Computed values

Crystal	Space group	System	observed	Method	Remark	Result
zinc blende ZnSe	F-43m	point defect Cu_Zn, most favourable atomic arrangement for each defect charge	ZnSe (F-43m): defect level above the valence band 650 meV (for Cu, acceptor)	r2SCAN	not checked against measurements	acceptor ionization energy (0/−1) 0.49 eV; pressure dependence of the (0/-1) level above EV, d(ET − EV)/dP -8 meV/GPa; pressure coefficient of EC − ε(0/-1) 73 meV/GPa
zinc-blende CdTe	F-43m	interstitial Cu	-	r²SCAN+rVV10 with HSE06 band edges + a hydrogenic model with r²SCAN's band mass	a lower state may be missing; spin-orbit coupling matters here, and is left out; less sure for a partly filled d or f shell	transition level ε(+1/0) measured from the VBM 1.56 eV; donor ionization energy (+1/0) 0.01 eV
rock salt magnesia	-	(Sc_Mg–F_O) defect complex, most favourable atomic arrangement for each defect charge	-	HSE06	the pair may not be bound; not checked against measurements	transition level ε(+2/+1) measured from the VBM 5.53 eV; pressure dependence of the (+2/+1) level above EV, d(ET − EV)/dP -2 meV/GPa; pressure coefficient of EC − ε(+2/+1) 66 meV/GPa
C-type yttrium(III) oxide	-	point defect Zn_Y, Y site in a shell of 6 O, mean radius 2.28 Å, charge states -1 and -2 with net moments of 0 μB and 1 μB respectively	-	DD-r²SCAN	it has rearranged away from the named sites; one charge is never the lowest (negative U); the host itself traps this carrier about as well	transition level ε(−1/−2) measured from the VBM 6.32 eV; transition level ε(−1/−2) measured down from the CBM 0.49 eV